Simulation summary

At the DFT (r2SCAN) level, AmK4Nb5O15 (space group C2/m) shows a magnetic moment at the Am site of 6.25 Bohr magnetons. At the DFT (r2SCAN) level, CrIr9W2 (space group P4/mmm) (remark: metallic, and in good metals electrons carry most of the heat) shows a bulk modulus divided by modulus of rigidity of 1.51, a vl of 5.57 km/s, a speed of sound (transverse waves) of 3.30 km/s, a Debye sound velocity vD of 3.65 km/s, a Debye temperature of 448 K and a κph,min of 1.1 W/mK. According to DFT (r2SCAN), CaIrO6Sc (space group P-31c) has a ħω_p of 1.14 eV, an RMS Fermi velocity of 1.20 ×10⁵ m/s, a product of electrical resistivity ρ and carrier mean free path λ of 47.8 ×10⁻¹⁶ Ω m², a minimum unscreened plasma frequency of 0.93 eV, a plasma frequency along the direction where it is highest of 1.48 eV and a ρλ along the most favorable axis of 29.2 ×10⁻¹⁶ Ω m². According to DFT (r2SCAN), ScTa2NbC4 (space group P2/m) has a stiffness matrix element C46 of 26.2 GPa.